Simulation summary

Compound & Space group & System & Method & Remark & net spin moment [μB/atom] \\
\hline
Mo2S8SnV & Imm2 & - & r²SCAN & - & 0.10 \\
FePt5 & P4/mmm & - & TM & - & 0.60 \\
Mn3Ga2Al2 & C2/m & (100) surface, 12.1 Å film & LDA & - & 1.17 \\
La3Fe2N3P2 & I4/mmm & (100) surface, 3.8 Å film & HSE & - & 0.52 \\
CuMgO7P2 & C2/c & - & BEEF-vdW & - & 0.09 \\
Co2MoPt & - & (100)-oriented film, thickness ~7 Å, Ir replacing the outermost Co atoms & r²SCAN & - & 0.38 \\
MnO2 (manganese(IV) oxide) & I4/m & (110) face, slab thickness = 13.7 Å & GGA-PBEsol & not the ground state & 1.00 \\
Br6K2Ru & C2/m & (110) face, slab thickness = 11.7 Å & r²SCAN & - & 0.22 \\
V2CrPd & Ama2 & - & SOGGA & doubtful & 0.16 \\
Ni4Pd & Immm & - & r²SCAN & - & 0.69 \\
As2CuMg2O8 & P-1 & (001) face, slab thickness = 12.4 Å & r²SCAN & - & 0.08 \\
Pt2RhTi3 & - & (110)-oriented film, t_film ≈ 8 Å, surface ∥ parent {110}_tet, Pd replacing the outermost Pt & r²SCAN & doubtful & 0.36 \\
MnPt2Zr & I4/mmm & (100) face, slab thickness = 6.0 Å & r²SCAN & - & 1.09 \\
NbFe4B2 & Cmmm & (100) surface, 5.0 Å film & HSE12s & - & 1.71 \\
C2Ga2MnMo3 & P3m1 & - & GGA-PBEsol & - & 0.21 \\
AgCrTe2 & R-3m & (11-20) surface, 3.9 Å film & LDA & - & 0.75 \\